Q: What does RPBE give for a 2D slab of MoSeTe (+3% equibiaxial in-plane strain) (remark: doubtful)?
A: The D(E) averaged from about 0.2 eV below to about 0.2 eV above EF is 0.234 states/eV per atom.

Task: estimate the GFN1-xTB (tight binding) result for InGa5As5Sb (P3m1).
Answer: Voigt–Reuss–Hill shear modulus 24.77 GPa, Young's modulus (Voigt–Reuss–Hill average) 65.12 GPa, c11 92.11 GPa, c12 44.45 GPa, c13 33.00 GPa and c33 122.7 GPa

Q: What does GGA-PBEsol give for Ir3CoGe2Si2 (P4mm)?
A: The net magnetization is 0.10 μ_B/atom.

Q: What does revPBE give for NiCo2Fe (P4mm) (remark: doubtful: it includes the strain energy of another functional's geometry)?
A: The formation energy from the elements is -0.01 eV atom⁻¹.

Task: estimate the GGA-PBEsol result for Zn3Ni (Pm-3m) (with the lattice vectors of NiPt3).
Answer: bulk modulus 72 GPa

Task: estimate the GGA-PBEsol result for Cs2AuInBr6 (P4/mmm) (on the lattice of Cs2AuInI6) (remark: doubtful).
Answer: D(E) averaged from about 0.2 eV below to about 0.2 eV above EF 0.101 states/eV per atom

Task: estimate the GGA-PBEsol result for TaSiC2 (P3m1).
Answer: mean atomic volume 11.7 Å^3/atom

Q: What does HSE06@PBE give for AlGaAsSb (R3m)?
A: The calculated electronic band gap is 0.84 eV.

Task: estimate the HSE result for MgSnCdO3 (Pmm2).
Answer: calculated smallest valence-to-conduction band gap at the same k-point 1.637 eV

Q: What does GGA-PBEsol give for VNiAs2 (Pmn21) (uniaxially strained by -1.6% along [100])?
A: The lattice constant a is 3.314 Å, the cell parameter along the b axis is 5.566 Å, the cell parameter along the c axis is 6.178 Å, the density is 7.563 g cm⁻³, the average distance from each atom to its closest neighbor is 2.392 Å and the shortest Ni–neighbor distance in the first coordination shell is 2.393 Å.

Q: What does DFT-LDA give for SiPCl (Ima2)?
A: The effective mass of electrons is 0.68 m₀.

Q: What does GGA-PBEsol give for PtCoMn (I4mm) (+0.5% (100) biaxial strain)?
A: The cell parameter along the c axis is 8.895 Å, the density is 13.58 g cm⁻³, the average distance from each atom to its closest neighbor is 2.466 Å, the shortest Pt–neighbor distance in the first coordination shell is 2.596 Å, the longest Pt–neighbour distance in the first coordination sphere is 2.936 Å and the relative change in the (100) interplanar spacing is -1.023 %.